| compound | symmetry | theory | CIELAB lightness L* | CIELAB a* | b* | C* value in CIELAB color space |
|---|---|---|---|---|---|---|
| Nb$_{3}$B$_{2}$S | P6$_{3}$/mmc, hexagonal | r2SCAN meta-GGA | 76 | 1 | 4 | 4 |
| Ni$_{2}$Sr$_{3}$P$_{3}$ | Cmcm, orthorhombic | r2SCAN meta-GGA | 69 | -4 | 5 | 6 |
| Pd$_{3}$NiGe$_{2}$ | Ibam, orthorhombic | r2SCAN meta-GGA | 78 | 3 | 3 | 4 |
| Pd$_{6}$Mg$_{2}$P | Immm, orthorhombic | r2SCAN meta-GGA | 76 | 5 | 3 | 6 |
| NdIr₂Ge₂ | P4/nmm | r2SCAN meta-GGA | 76 | -2 | 8 | 8 |
| YRu4P3 | P4/mmm | r2SCAN meta-GGA | 73 | -3 | -2 | 4 |
| SnHf$_{2}$N | R3m, rhombohedral | r2SCAN meta-GGA | 77 | 1 | 2 | 3 |
| Bi$_{2}$LaLi | P4/nmm, tetragonal | r²SCAN+rVV10 | 71 | -2 | -2 | 3 |
| Au$_{3}$AgCu$_{4}$ | I4/mmm, tetragonal | r2SCAN meta-GGA | 85 | 2 | 11 | 11 |
| AlNiGd | P$\bar{6}$2m, hexagonal | r2SCAN meta-GGA | 79 | -1 | 2 | 2 |
| AlNi$_{2}$La$_{2}$ | Cmmm, orthorhombic | r2SCAN meta-GGA | 81 | -2 | 3 | 3 |
| TaNbRhPt | Pmmm | r2SCAN meta-GGA | 83 | -2 | 4 | 4 |
| AgY$_{2}$La$_{2}$ | I4/mmm, tetragonal | r2SCAN meta-GGA | 81 | -1 | -4 | 4 |
| Ru$_{2}$NiZrB | P4/mmm, tetragonal | r2SCAN meta-GGA | 78 | -2 | 1 | 2 |
| SnCdPt$_{6}$ | P4/mmm, tetragonal | r2SCAN meta-GGA | 85 | -1 | 6 | 7 |
| Ta$_{3}$Ti$_{2}$Si$_{4}$ | P2$_{1}$/c, monoclinic | r2SCAN meta-GGA | 76 | 1 | 3 | 3 |
| ScPt2Au | I4/mmm | r2SCAN meta-GGA | 79 | 3 | 5 | 6 |
| TaNb2Mo | F-43m | r2SCAN meta-GGA | 79 | 0.00 | 0.00 | 0.00 |
| CrMn6GaN2 | P4/mmm | r2SCAN meta-GGA | 72 | 0.00 | 0.00 | 0.00 |
| Ca4Rh2CuZn | P-6m2 | r²SCAN+rVV10 | 76 | 1 | 0.00 | 1 |
| AlMgC | R$\bar{3}$m, rhombohedral | r²SCAN+rVV10 | 59 | 7 | 9 | 11 |
| La4SnAs2S | P2/m | r²SCAN+rVV10 | 63 | -1 | 0.00 | 1 |
| Al$_{12}$Zn$_{3}$Cu | P4/mmm, tetragonal | r2SCAN meta-GGA | 93 | -2 | -2 | 3 |
| ZnMg$_{2}$BaGe | I4mm, tetragonal | r2SCAN meta-GGA | 79 | 4 | 6 | 7 |